Computed values

Calculations on the reaction O-Fe(C5H5)* + H2 → O-FeH* + CpH (co-reactant's ligand exchange; following O-H* + FeCp2 → O-Fe(C5H5)* + CpH; the grafted Fe is bonded to one O and one OH of the surface) on hydroxylated α-cristobalite SiO2(101) with 4.9 single silanols per nm² (1.63 nm² supercell) with HSE06-D3(BJ)//r2SCAN+rVV10 (remark: r2SCAN+rVV10 missed its lab check on barriers) yield an activation energy with respect to the adsorbed reactant of 1.15 eV, a ΔE‡ measured from the infinitely separated reactants of 1.09 eV, a reverse activation energy from the adsorbed products of 0.74 eV and an overall energy barrier including desorption (largest rise from any state to a later one) of 1.18 eV. With RPBE//r2SCAN+rVV10, we obtain for the reaction NH3(g) + CH3* → NH2* + CH4(g) (exchange with a surface group; the molecule's H atom bonds to the surface group's C atom, and the rest of the molecule stays on the surface) at a surface Ga atom on otherwise H-terminated GaN(0001) under −1.5% in-plane strain (three-quarters of the surface atoms H-terminated, an adjacent Ga among them, A = 1.02 nm² per cell) (remark: not checked against measurements) an activation energy with respect to the adsorbed reactant of 1.49 eV, a ΔE‡ measured from the infinitely separated reactants of 0.35 eV and a reverse activation energy from the adsorbed products of 0.36 eV. With r2SCAN+rVV10, we obtain for the reaction O-H* + Sn(OMe)4 → O-Sn(OMe)3* + MeOH (first ligand exchange) on hydroxylated β-Ga2O3(010), with 5.8 terminal OH and 5.8 bridging OH per nm² (1.37 nm² cell) (remark: this method missed its lab check on barriers; a higher saddle may lie on the way; other bonds change too) an activation energy with respect to the adsorbed reactant of 1.59 eV. With rev-vdW-DF2//r2SCAN+rVV10, we obtain for the reaction N-H* + SiMe3(NMe2) → N-SiMe3* + HNMe2 (first ligand exchange) on θ-TaN(0001), with a full layer of NH in the places of the next N (0.89 nm² cell) (remark: r2SCAN+rVV10 missed its lab check on barriers; its electronic state is in doubt) an activation energy with respect to the adsorbed reactant of 2.75 eV, a ΔE‡ measured from the infinitely separated reactants of 2.23 eV, a reverse activation energy from the adsorbed products of 2.78 eV and an overall energy barrier including desorption (largest rise from any state to a later one) of 2.75 eV. Calculations on the etch step *SnBr + HBr(g) → *SnBr-Br + H (on 1 O) (HBr splitting its H-Br bond; once the site has reacted with 1 HBr) on bare rutile SnO2(110) (1.29 nm² cell) with HSE06-D3(BJ)//r2SCAN+rVV10 (remark: not checked against measurements; a higher saddle may lie on the way; sensitive to the slab's thickness; the saddle covers only a later part of the step) yield a reaction barrier measured from the adsorbed initial state of 0.27 eV, a transition-state energy minus the sum of the isolated reactant energies of -0.18 eV and an E_a,overall (largest value of later-state energy minus earlier-state energy) of 0.27 eV. Calculations on the reaction GeCl2(g) + H* → GeHCl2* (insertion in a surface bond) at a surface Ge atom on H-covered Ge(001)-2×1 (2.56 nm² supercell) with ωB97M-V//r2SCAN+rVV10 (remark: not checked against measurements) yield an activation energy with respect to the adsorbed reactant of 1.41 eV, a ΔE‡ measured from the infinitely separated reactants of 0.74 eV, a barrier for the reverse reaction of 1.78 eV and an overall kinetic barrier (largest cumulative energy climb between any state and a later one) of 1.41 eV. Calculations on the reaction AlMe2* → AlMe* + Me* (further dissociation; following AlMe3 → AlMe2* + Me*; the grafted Al is bonded to three N and one Si of the surface) on bare β-Si3N4(0001) (cell area 1.50 nm²) with rev-vdW-DF2//r2SCAN+rVV10 (remark: not checked against measurements; a ligand had already left the adsorbed group, unlike in the equation; a lower path may exist; the starting fragment isn't quite the equation's) yield an activation energy E_a of 1.13 eV and an activation energy of the backward reaction of 0.91 eV. With rev-vdW-DF2//r2SCAN+rVV10, we obtain for the ligand transfer O* + COF2 → O-COF* + F*, which hands F to a top Al atom (originally bonded to 3 O) on pristine α-Al2O3(0001) (1.37 nm² supercell) (remark: not checked against measurements; a barrierless path may exist; a higher saddle may lie on the way; the saddle covers only a later part of the step) a reaction barrier with respect to the adsorbed reactant of 0.20 eV and a relative energy of the transition state, with the separated reactants as zero of -0.89 eV. With HSE06-D3(BJ)//r2SCAN+rVV10 with a ωB97M-V cluster correction, we obtain for the etch step (*Si)Si(OH)3 + H2O(g) → *SiH + Si(OH)4(g) (H2O breaking the last Si-Si back bond; once the site has reacted with 2 H2O) on Si(110) with a single hydrogen atom chemisorbed on each first-layer silicon atom (cell area 1.25 nm²) (remark: r2SCAN+rVV10 missed its lab check on barriers) a reaction barrier measured from the adsorbed initial state of 1.17 eV and a transition-state energy minus the sum of the isolated reactant energies of 0.71 eV. With rev-vdW-DF2//r2SCAN+rVV10, we obtain for the etch step *ZnF + HF(g) → *ZnF-F + H (on 1 O), where F is shared with Zn (HF splitting its H-F bond; once the site has reacted with 1 HF) on bare wurtzite ZnO(10-10) (1.34 nm² cell) (remark: not checked against measurements; a barrierless path may exist; a higher saddle may lie on the way; a lower path may exist) a reaction barrier measured from the adsorbed initial state of 0.66 eV, a transition-state energy minus the sum of the isolated reactant energies of -0.34 eV and a reverse activation barrier of 0.59 eV. Calculations on the reaction O-H* + SiH2(NEt2)2 → O-SiH2(NEt2)* + HNEt2 (first ligand exchange) on monoclinic ZrO2(-111) with a hydroxylated surface: terminal OH 2.3 nm⁻², bridging OH 2.3 nm⁻², H2O 2.3 nm⁻² (1.33 nm² supercell) with rev-vdW-DF2//r2SCAN+rVV10 (remark: r2SCAN+rVV10 missed its lab check on barriers; a higher saddle may lie on the way; the saddle covers only part of the step) yield an activation barrier relative to an intermediate of 0.20 eV, a ΔE‡ measured from the infinitely separated reactants of -1.02 eV, a reverse activation energy from the adsorbed products of 0.18 eV and an overall energy barrier including desorption (largest rise from any state to a later one) of 0.72 eV. With PBE0-D3(BJ) on r2SCAN+rVV10 geometries, we obtain for the reaction Si-O + NH3 → Si-NH2 + H-O of one molecule with one Si-O bond in borosilicate glass with an atomic ratio B:Si = 4:15 (modeled as Si30B8O72) (single typical site: bond length 1.61 Å, Si under attack with 4 O neighbors, departing O with 2 Si neighbors and a bond angle of 153°) (remark: barely checked against measurements; the glass is a bond-switching model; other bonds change too; probably about 0.2 eV too low, to judge by coupled cluster on molecules; includes the molecule's move from another atom, where it may react more easily) an E_TS − E(lowest state of the molecule beside the bond) of 2.30 eV. With ωB97M-V//r2SCAN+rVV10, we obtain for the etch step HBr(g) → Br (on 1 Hf) + H (on 1 O), with the surface's Hf-F and Hf-F formed, and O-Hf and Hf-F parted (HBr splitting its H-Br bond, starting over Hf and O) on m-HfO2(-111) fluorinated to 18.3 F per nm² (1.31 nm² supercell) (remark: not checked against measurements; a higher saddle may lie on the way; the saddle covers only a later part of the step; the surface is metastable, as it has a lower form) a reaction barrier with respect to the adsorbed reactant of 1.12 eV, a relative energy of the transition state, with the separated reactants as zero of 0.76 eV and an overall barrier height, max(E_j − E_i) for state j after state i of 1.12 eV. Calculations on the reaction NMe2* + H* → HNMe2 (ligand's removal by adsorbed hydrogen; following HNMe2 → NMe2* + H*) on unpassivated Pt(111) surface (1.07 nm² supercell) with RPBE//r2SCAN+rVV10 (remark: not checked against measurements; its electronic state is in doubt) yield a barrier height of 0.33 eV, a reverse activation energy from the adsorbed products of 1.25 eV and an overall energy barrier including desorption (largest rise from any state to a later one) of 0.43 eV. Calculations on the ligand transfer F* + AlCl(CH3)2 → Cl* + AlF(CH3)2, which hands Cl to a top Hf atom (originally bonded to 6 F) on HfF4(-111) (1.78 nm² supercell) with r2SCAN+rVV10 (remark: this method missed its lab check on barriers; a higher saddle may lie on the way; a lower path may exist) yield a reaction barrier with respect to the adsorbed reactant of 0.13 eV, a relative energy of the transition state, with the separated reactants as zero of -1.61 eV and a reverse activation energy from the adsorbed products of 0.12 eV. Calculations on the reaction Al(CH3)3(g) → Al(CH3)2* + CH3* (dissociative adsorption) at the two atoms of one dimer (bare As and bare As) on clean InAs(001)-β2(2×4) (the dimer is a top one, 2.96 nm² cell) with r2SCAN+rVV10 (remark: this method missed its lab check on barriers) yield an activation energy with respect to the adsorbed reactant of 1.43 eV, a ΔE‡ measured from the infinitely separated reactants of 0.41 eV, a barrier for the reverse reaction of 0.53 eV and an overall kinetic barrier (largest cumulative energy climb between any state and a later one) of 1.43 eV. With r2SCAN+rVV10, we obtain for the reaction Zn(C2H5)2(g) → ZnC2H5* + C2H5* (dissociative adsorption; ZnC2H5 goes to the N atom and C2H5 to the Al atom) at two bonded surface atoms (bare Al and bare N) on pristine AlN(11-20) (cell area 1.07 nm²) (remark: this method missed its lab check on barriers; no saddle was found; the barrier from the intact adsorbed state is unknown; the path is probably at a poor site) a forward barrier relative to the initial state of the path of 0.00 eV. Calculations on the ligand transfer F* + CH3OH → OCH3* + HF, which hands OCH3 to a top Zr atom (originally bonded to 6 F) on β-ZrF4 (100) surface (1.54 nm² supercell) with ωB97M-V//r2SCAN+rVV10 (remark: r2SCAN+rVV10 missed its lab check on barriers; the saddle may be that of another motion) yield a reaction barrier with respect to the adsorbed reactant of 1.27 eV, a relative energy of the transition state, with the separated reactants as zero of -0.28 eV, a reverse activation energy from the adsorbed products of 0.11 eV and an overall barrier including desorption (largest rise from any state to a later one) of 1.49 eV. With RPBE//r2SCAN+rVV10, we obtain for the reaction C(CH3)3* → H* + CH2C(CH3)2(g) (β-hydride elimination; the group's β H atom goes to a surface As atom that is two bonds from its site) at the two atoms of one dimer (As-C(CH3)3 and bare As) on otherwise clean AlAs(001)-c(4×4)β (central member of a block of dimers, supercell area 1.28 nm²) (remark: not checked against measurements; a higher saddle may lie on the way; the saddle covers only part of the step) a barrier height of 0.82 eV and a reverse activation energy from the adsorbed products of 0.34 eV. Calculations on the reaction Zn(CH3)2(g) → ZnCH3* + CH3* (dissociative adsorption; ZnCH3 goes to the Sb atom and CH3 to the In atom) at two bonded surface atoms (bare In and bare Sb) on clean InSb(110) (1.80 nm² cell) with r2SCAN+rVV10 (remark: this method missed its lab check on barriers; a lower path may exist) yield an activation energy with respect to the adsorbed reactant of 0.55 eV, a ΔE‡ measured from the infinitely separated reactants of -0.19 eV, a barrier for the reverse reaction of 0.68 eV and an overall kinetic barrier (largest cumulative energy climb between any state and a later one) of 0.55 eV. Calculations on the reaction PH2C(CH3)3(g) → PHC(CH3)3* + H* (dissociative adsorption; PHC(CH3)3 goes to the Ga atom and H to the Sb atom) at two bonded surface atoms (bare Ga and bare Sb) on clean (110) surface of GaSb (1.58 nm² supercell) with RPBE//r2SCAN+rVV10 (remark: r2SCAN+rVV10 missed its lab check on barriers) yield an activation energy with respect to the adsorbed reactant of 1.50 eV, a ΔE‡ measured from the infinitely separated reactants of 1.28 eV and a barrier for the reverse reaction of 0.67 eV. With rev-vdW-DF2//r2SCAN+rVV10, we obtain for the reaction Ge2H6(g) → GeH3* + GeH3* (dissociative adsorption; GeH3 goes to the Ge atom and GeH3 to the P atom) at the two atoms of one dimer (bare Ge and bare P) on H/Ge(001)-(2×1), H-covered everywhere but the reaction site (2.56 nm² supercell) (remark: r2SCAN+rVV10 missed its lab check on barriers) an activation energy with respect to the adsorbed reactant of 0.66 eV, a ΔE‡ measured from the infinitely separated reactants of 0.35 eV, a barrier for the reverse reaction of 0.99 eV and an overall kinetic barrier (largest cumulative energy climb between any state and a later one) of 0.66 eV. Calculations on the reaction H2(g) + CH3* → H* + CH4(g) (exchange with a surface group; the molecule's H atom bonds to the surface group's C atom, and the rest of the molecule stays on the surface) at a surface In atom on otherwise bare InP(110) (H bonded to a neighbouring P, A = 1.47 nm² per cell) with rev-vdW-DF2//r2SCAN+rVV10 (remark: not checked against measurements) yield an activation energy with respect to the adsorbed reactant of 1.24 eV, a ΔE‡ measured from the infinitely separated reactants of 1.16 eV, a reverse activation energy from the adsorbed products of 1.43 eV and an overall energy barrier including desorption (largest rise from any state to a later one) of 1.24 eV. Calculations on the reaction La-O + H2 → La-H + H-O of one molecule with one La-O bond in La2O3 with an amorphous structure (one bond chosen as representative, 2.41 Å long, coordination 7 O at the attacked La and 3 La at the leaving O, angles to the bond at that O 104° and 122°) with rev-vdW-DF2 on r2SCAN+rVV10 geometries (remark: barely checked against measurements; a learned potential made the glass; other bonds change too; probably about 0.2 eV too low, to judge by coupled cluster on molecules; the search is unsure in glasses with a metal; the attacked bond doesn't fully break; the product is barely a minimum) yield an E_TS − E(lowest state of the molecule beside the bond) of 0.48 eV. With RPBE//r2SCAN+rVV10, we obtain for the etch step *TiBr + *Br → TiBr2(g) (the Ti is an adatom, and takes Br from the terrace) on Ti(0001) with 0.8 Br per nm² on its terrace (1.19 nm² cell) (remark: not checked against measurements; a higher saddle may lie on the way; a lower path may exist; its electronic state is in doubt; other bonds change too; r2SCAN+rVV10's magnetism here may be an artefact) an activation energy barrier of 0.11 eV and a reverse activation energy from the adsorbed products of 0.09 eV. Calculations on the reaction As-Se + HCl → As-Cl + H-Se of one molecule with one As-Se bond in As2Se3 with an amorphous structure (averaged over 3 representative bonds) with r2SCAN on r2SCAN+rVV10 geometries (remark: barely checked against measurements; a learned potential made the glass; probably about 0.2 eV too low, to judge by coupled cluster on molecules; many such bonds gave no path; at some sites a higher saddle may lie on the way) yield an E_TS − E(lowest state of the molecule beside the bond) of 0.58 eV. Calculations on the ligand transfer F* + Hacac → acac* + HF, which hands acac to a top Sc atom (originally bonded to 6 F) on ScF3(100) surface at a six-coordinate site (1.62 nm² supercell) with rev-vdW-DF2//r2SCAN+rVV10 (remark: r2SCAN+rVV10 missed its lab check on barriers; a higher saddle may lie on the way; a lower path may exist; the barrier may be largely the molecule's release from another site; the saddle covers only part of the step) yield a reaction barrier with respect to the adsorbed reactant of 0.79 eV, a relative energy of the transition state, with the separated reactants as zero of -0.83 eV and a reverse activation energy from the adsorbed products of 0.13 eV. With HSE06-D3(BJ)//r2SCAN+rVV10 with a ωB97M-V cluster correction, we obtain for the etch step (*Ge)2SiCl2 + H(g) → (*Ge)SiHCl2 + *Ge• (H• breaking the Si-Ge back bond, from the Si side; once the site has reacted with 1 Cl2) on Si0.5Ge0.5(100)-(2×1), with one Cl on each dimer atom (at a site with one Si that starts bonded to Cl at 2.03, Cl at 2.09, Ge at 2.37 and Ge at 2.43 Å, whose 2.43 Å bond breaks, 1.22 nm² cell) (remark: r2SCAN+rVV10 missed its lab check on barriers; a lower path may exist; for an etchant aimed at that atom, though a free one may go elsewhere; includes the strain of a crowded layer; one random arrangement of the alloy; semilocal DFT tends to lower or remove radicals' barriers; the saddle may be that of another motion) a reaction barrier measured from the adsorbed initial state of 0.12 eV, a transition-state energy minus the sum of the isolated reactant energies of 0.13 eV, a reverse activation barrier of 1.85 eV and an E_a,overall (largest value of later-state energy minus earlier-state energy) of 0.13 eV. Calculations on the reaction GeCl4(g) → GeCl3* + Cl* (dissociative adsorption; GeCl3 goes to the Ge atom and Cl to the Sn atom) at the two atoms of one dimer (bare Ge and bare Sn) on H/Ge(001)-(2×1), H-covered everywhere but the reaction site (2.56 nm² supercell) with HSE06-D3(BJ)//r2SCAN+rVV10 with a ωB97M-V cluster correction (remark: r2SCAN+rVV10 missed its lab check on barriers; the saddle covers only part of the step) yield an activation energy with respect to the adsorbed reactant of 1.05 eV and a ΔE‡ measured from the infinitely separated reactants of 0.43 eV. With r2SCAN+rVV10, we obtain for the reaction N-H* + AlMe2(OiPr) → N-AlMe(OiPr)* + CH4 (first ligand exchange) on TiN(111) surface with every next-layer N site occupied by NH (0.93 nm² supercell) (remark: this method missed its lab check on barriers) an activation energy with respect to the adsorbed reactant of 0.80 eV, a ΔE‡ measured from the infinitely separated reactants of -0.58 eV, a reverse activation energy from the adsorbed products of 1.88 eV and an overall energy barrier including desorption (largest rise from any state to a later one) of 0.80 eV.